{"compound": "MgLu2HfO6", "space_group": "No. 148", "method": "PET-OMAD-S+D3(BJ) (machine-learned potential)", "elastic stiffness constant C44 [GPa]": 77.86, "polycrystalline Poisson's ratio ν (Hill average)": 0.254, "vL (polycrystal) [km/s]": 5.573, "isotropic aggregate VS [km/s]": 3.199, "Debye characteristic temperature from elastic data [K]": 457.8}
{"compound": "Ca2PdZnP2", "space_group": "No. 187", "method": "MACE-MPA-0 (machine-learned potential)", "elastic stiffness constant C44 [GPa]": 24.12, "polycrystalline Poisson's ratio ν (Hill average)": 0.293, "vL (polycrystal) [km/s]": 4.703, "isotropic aggregate VS [km/s]": 2.543, "Debye characteristic temperature from elastic data [K]": 310.2}
{"compound": "NbAlN2", "space_group": "No. 141", "method": "PET-OMat-S (machine-learned potential)", "elastic stiffness constant C44 [GPa]": 96.52, "polycrystalline Poisson's ratio ν (Hill average)": 0.290, "vL (polycrystal) [km/s]": 8.466, "isotropic aggregate VS [km/s]": 4.604, "Debye characteristic temperature from elastic data [K]": 711.5}
{"compound": "chalcopyrite CdSiAs2", "method": "PET-OMAD-S (machine-learned potential)", "elastic stiffness constant C44 [GPa]": 40.76, "maximum zone-centre vibrational frequency of the computational cell [cm^-1]": 378.3, "polycrystalline Poisson's ratio ν (Hill average)": 0.293, "vL (polycrystal) [km/s]": 4.587, "isotropic aggregate VS [km/s]": 2.481, "Debye characteristic temperature from elastic data [K]": 286.8}
{"compound": "TiMoCu", "space_group": "No. 129", "method": "PET-OMat-S (machine-learned potential)", "elastic stiffness constant C44 [GPa]": 74.07, "polycrystalline Poisson's ratio ν (Hill average)": 0.302, "vL (polycrystal) [km/s]": 5.843, "isotropic aggregate VS [km/s]": 3.114, "Debye characteristic temperature from elastic data [K]": 423.2}
{"compound": "ScCu4ZnAl2", "space_group": "P4/mmm", "method": "MACE-MPA-0 (machine-learned potential)", "elastic stiffness constant C44 [GPa]": 67.43, "polycrystalline Poisson's ratio ν (Hill average)": 0.323, "vL (polycrystal) [km/s]": 5.130, "isotropic aggregate VS [km/s]": 2.625, "Debye characteristic temperature from elastic data [K]": 361.6}
{"compound": "WVRu6", "space_group": "No. 187", "method": "PET-MAD-S 1.6 (machine-learned potential)", "elastic stiffness constant C44 [GPa]": 94.31, "polycrystalline Poisson's ratio ν (Hill average)": 0.326, "vL (polycrystal) [km/s]": 5.464, "isotropic aggregate VS [km/s]": 2.780, "Debye characteristic temperature from elastic data [K]": 386.9}
{"compound": "BaPdSi2", "space_group": "R-3m", "method": "PET-OMAD-S (machine-learned potential)", "elastic stiffness constant C44 [GPa]": 45.64, "polycrystalline Poisson's ratio ν (Hill average)": 0.291, "vL (polycrystal) [km/s]": 4.460, "isotropic aggregate VS [km/s]": 2.421, "Debye characteristic temperature from elastic data [K]": 288.0}
{"compound": "RbCs2As", "space_group": "No. 225", "method": "PBEsol", "elastic stiffness constant C44 [GPa]": 11.93, "polycrystalline Poisson's ratio ν (Hill average)": 0.357}
{"compound": "Cs2CaO2", "space_group": "No. 164", "method": "PET-OMat-S+D3(BJ) (machine-learned potential)", "elastic stiffness constant C44 [GPa]": 44.05, "polycrystalline Poisson's ratio ν (Hill average)": -0.002}
{"compound": "Ca2Y4SO7", "space_group": "No. 160", "method": "SevenNet-0 (machine-learned potential)", "elastic stiffness constant C44 [GPa]": 27.33, "polycrystalline Poisson's ratio ν (Hill average)": 0.349, "vL (polycrystal) [km/s]": 5.997, "isotropic aggregate VS [km/s]": 2.890, "Debye characteristic temperature from elastic data [K]": 375.2}
{"compound": "K2AuBr4", "space_group": "No. 123", "method": "HSE06", "elastic stiffness constant C44 [GPa]": 4.53, "polycrystalline Poisson's ratio ν (Hill average)": 0.276, "vL (polycrystal) [km/s]": 2.161, "isotropic aggregate VS [km/s]": 1.203, "Debye characteristic temperature from elastic data [K]": 121.3}
{"compound": "In7N2P4As", "space_group": "R3m", "method": "PBEsol", "elastic stiffness constant C44 [GPa]": 26.46, "polycrystalline Poisson's ratio ν (Hill average)": 0.323, "Vickers hardness (empirical model) [GPa]": 4.401, "vL (polycrystal) [km/s]": 4.559, "isotropic aggregate VS [km/s]": 2.329, "Debye characteristic temperature from elastic data [K]": 274.2}
{"compound": "CdZn2S2Te", "space_group": "No. 156", "method": "Stillinger-Weber (force field)", "elastic stiffness constant C44 [GPa]": 31.26, "polycrystalline Poisson's ratio ν (Hill average)": 0.301, "vL (polycrystal) [km/s]": 5.208, "isotropic aggregate VS [km/s]": 2.776, "Debye characteristic temperature from elastic data [K]": 318.2}
{"compound": "MgHg5Se4Te2", "space_group": "No. 157", "method": "SevenNet-l3i5 (machine-learned potential)", "elastic stiffness constant C44 [GPa]": 9.62, "maximum zone-centre vibrational frequency of the computational cell [cm^-1]": 234.4, "polycrystalline Poisson's ratio ν (Hill average)": 0.378, "vL (polycrystal) [km/s]": 2.733, "isotropic aggregate VS [km/s]": 1.211, "Debye characteristic temperature from elastic data [K]": 127.6}
{"compound": "CsSr2SbO", "space_group": "No. 123", "method": "PBEsol", "elastic stiffness constant C44 [GPa]": 13.66, "polycrystalline Poisson's ratio ν (Hill average)": 0.266, "vL (polycrystal) [km/s]": 3.728, "isotropic aggregate VS [km/s]": 2.106, "Debye characteristic temperature from elastic data [K]": 226.2}
{"compound": "In4Ga2N5As", "space_group": "No. 156", "method": "PET-OMat-S (machine-learned potential)", "elastic stiffness constant C44 [GPa]": 34.76, "polycrystalline Poisson's ratio ν (Hill average)": 0.335, "Vickers hardness (empirical model) [GPa]": 5.720, "vL (polycrystal) [km/s]": 4.916, "isotropic aggregate VS [km/s]": 2.447, "Debye characteristic temperature from elastic data [K]": 322.7}
{"compound": "In3Ga2As2Sb3", "space_group": "No. 160", "method": "PBEsol", "elastic stiffness constant C44 [GPa]": 23.02, "polycrystalline Poisson's ratio ν (Hill average)": 0.284, "Vickers hardness (empirical model) [GPa]": 3.846, "vL (polycrystal) [km/s]": 3.883, "isotropic aggregate VS [km/s]": 2.132, "Debye characteristic temperature from elastic data [K]": 228.7}
{"compound": "LaNiCu2", "space_group": "No. 160", "method": "PET-OMat-S (machine-learned potential)", "elastic stiffness constant C44 [GPa]": 16.60, "polycrystalline Poisson's ratio ν (Hill average)": 0.352, "vL (polycrystal) [km/s]": 3.909, "isotropic aggregate VS [km/s]": 1.866, "Debye characteristic temperature from elastic data [K]": 237.7}
{"compound": "CdZn2SeTe2", "space_group": "No. 156", "method": "PET-MAD-S 1.6 (machine-learned potential)", "elastic stiffness constant C44 [GPa]": 17.36, "polycrystalline Poisson's ratio ν (Hill average)": 0.311, "vL (polycrystal) [km/s]": 3.578, "isotropic aggregate VS [km/s]": 1.875, "Debye characteristic temperature from elastic data [K]": 204.2}
{"compound": "BaPdIn", "space_group": "No. 187", "method": "LDA", "elastic stiffness constant C44 [GPa]": 16.83}
{"compound": "CuIn2AsS2", "space_group": "No. 119", "method": "PBEsol", "elastic stiffness constant C44 [GPa]": 32.64, "polycrystalline Poisson's ratio ν (Hill average)": 0.334, "vL (polycrystal) [km/s]": 4.410, "isotropic aggregate VS [km/s]": 2.200, "Debye characteristic temperature from elastic data [K]": 258.1}
{"compound": "Y3LuO6", "space_group": "No. 156", "method": "MACE-MPA-0 (machine-learned potential)", "elastic stiffness constant C44 [GPa]": 81.55, "polycrystalline Poisson's ratio ν (Hill average)": 0.359, "vL (polycrystal) [km/s]": 5.678, "isotropic aggregate VS [km/s]": 2.663, "Debye characteristic temperature from elastic data [K]": 374.3}
{"compound": "La4IrZn3", "space_group": "No. 123", "method": "PET-OMat-S (machine-learned potential)", "elastic stiffness constant C44 [GPa]": 17.44, "polycrystalline Poisson's ratio ν (Hill average)": 0.351, "vL (polycrystal) [km/s]": 3.232, "isotropic aggregate VS [km/s]": 1.549, "Debye characteristic temperature from elastic data [K]": 175.7}
{"compound": "Ti2NbW3N6", "space_group": "No. 146", "method": "PET-OMat-S (machine-learned potential)", "elastic stiffness constant C44 [GPa]": 237.9, "polycrystalline Poisson's ratio ν (Hill average)": 0.241, "vL (polycrystal) [km/s]": 7.307, "isotropic aggregate VS [km/s]": 4.271, "Debye characteristic temperature from elastic data [K]": 650.3}
{"compound": "Ni8LiCu3", "space_group": "No. 164", "method": "PET-OMat-S (machine-learned potential)", "elastic stiffness constant C44 [GPa]": 59.49, "maximum zone-centre vibrational frequency of the computational cell [cm^-1]": 460.1, "alloy formation enthalpy from the P-3m1 parent compounds Ni2Cu and Ni2Li [meV per atom]": -18.91, "polycrystalline Poisson's ratio ν (Hill average)": 0.302, "vL (polycrystal) [km/s]": 5.653, "isotropic aggregate VS [km/s]": 3.011}
{"compound": "Ga3AlBAs5", "space_group": "No. 160", "method": "PET-MAD-S 1.6 (machine-learned potential)", "elastic stiffness constant C44 [GPa]": 44.38, "polycrystalline Poisson's ratio ν (Hill average)": 0.231, "Vickers hardness (empirical model) [GPa]": 7.250, "vL (polycrystal) [km/s]": 5.279, "isotropic aggregate VS [km/s]": 3.121, "Debye characteristic temperature from elastic data [K]": 373.5}
{"compound": "Rb2HgSnTe4", "space_group": "No. 121", "method": "PET-OMAD-S (machine-learned potential)", "elastic stiffness constant C44 [GPa]": 6.16, "polycrystalline Poisson's ratio ν (Hill average)": 0.272, "vL (polycrystal) [km/s]": 2.157, "isotropic aggregate VS [km/s]": 1.207, "Debye characteristic temperature from elastic data [K]": 122.3}
{"compound": "In7As6Sb", "space_group": "No. 160", "method": "PET-OMAD-S+D3(BJ) (machine-learned potential)", "elastic stiffness constant C44 [GPa]": 20.81, "polycrystalline Poisson's ratio ν (Hill average)": 0.317, "Vickers hardness (empirical model) [GPa]": 3.581, "vL (polycrystal) [km/s]": 3.907, "isotropic aggregate VS [km/s]": 2.025, "Debye characteristic temperature from elastic data [K]": 221.7}
{"compound": "Cs2CaBr2I2", "space_group": "No. 139", "method": "PBEsol", "elastic stiffness constant C44 [GPa]": 2.64, "maximum zone-centre vibrational frequency of the computational cell [cm^-1]": 211.4, "polycrystalline Poisson's ratio ν (Hill average)": 0.313, "vL (polycrystal) [km/s]": 2.405, "isotropic aggregate VS [km/s]": 1.255, "Debye characteristic temperature from elastic data [K]": 119.5}
{"compound": "ScInSSe", "space_group": "No. 160", "method": "MACE-MPA-0 (machine-learned potential)", "elastic stiffness constant C44 [GPa]": 11.84, "polycrystalline Poisson's ratio ν (Hill average)": 0.248, "vL (polycrystal) [km/s]": 3.388, "isotropic aggregate VS [km/s]": 1.960, "Debye characteristic temperature from elastic data [K]": 222.8}
{"compound": "TiRhAl5", "space_group": "No. 123", "method": "PET-OMat-S (machine-learned potential)", "elastic stiffness constant C44 [GPa]": 70.17, "polycrystalline Poisson's ratio ν (Hill average)": 0.263, "vL (polycrystal) [km/s]": 7.001, "isotropic aggregate VS [km/s]": 3.972, "Debye characteristic temperature from elastic data [K]": 518.9}